{"compound": "Ni4AgPdSn8", "space_group": "C2/m", "system": "-3% biaxial strain in the (001) plane", "method": "GGA-PBEsol", "remark": "doubtful", "energy relative to the unstrained cell [meV/atom]": 19.09}
{"compound": "CaAu₄Sn", "space_group": "F4̄3m", "method": "HSE", "remark": "doubtful: it includes the strain energy of another functional's geometry", "energy of formation [eV/atom]": -0.40}
{"compound": "I₂Br", "space_group": "C2", "system": "+1% uniaxial strain along [100]", "method": "HSE06+D3", "remark": "doubtful: it relaxed to a cell whose proportions differ from the given one's by over 8%", "volume [Å³/atom]": 45.8}
{"compound": "Hg3MgS4", "space_group": "Amm2", "method": "HSE12", "theoretical smallest direct gap [eV]": 1.461}
{"compound": "La₂PdCuSi₄", "space_group": "Amm2", "method": "GGA-PBEsol", "density of states within about 0.2 eV of the Fermi level [states/eV per atom]": 0.296}
{"compound": "CoI₂", "system": "two-dimensional structure, on the lattice of CdI2", "method": "HSE", "ionization energy [eV]": 6.92}
{"compound": "Pt₂In", "space_group": "P6₃/mmc", "system": "+2% biaxial strain in the (0001) plane", "method": "MS0", "volume [Å³/atom]": 16.9}
{"compound": "NiAuAgIn₂", "space_group": "P3m1", "system": "-1% uniaxial strain along [11-20]", "method": "GGA-PBEsol", "volume [Å³/atom]": 18.5}
{"compound": "Cr₃Rh₁₃", "space_group": "Amm2", "method": "GGA-PBEsol", "volume [Å³/atom]": 13.2}
{"compound": "Nb₃MoC₄", "space_group": "R3̄m", "method": "GGA-PBEsol", "elastic constant C33 [GPa]": 555.2, "elastic constant C44 [GPa]": 253.3, "Poisson's ratio (Hill average)": 0.236, "longitudinal speed of sound in a polycrystal [km/s]": 8.668, "transverse speed of sound in a polycrystal [km/s]": 5.093, "elastic Debye temperature [K]": 760.7}
{"compound": "NbSn2", "space_group": "Fddd", "method": "GGA-PBEsol", "density of states within about 0.4 eV of the Fermi level [states/eV per atom]": 0.526, "shear modulus (Hill average) [GPa]": 53.42, "Young's modulus (Hill average) [GPa]": 137.7, "Poisson's ratio (Hill average)": 0.288, "longitudinal speed of sound in a polycrystal [km/s]": 4.643, "transverse speed of sound in a polycrystal [km/s]": 2.531}
{"compound": "MnIrCoGe", "space_group": "F-43m", "method": "r²SCAN", "net moment [μB/atom]": 1.25}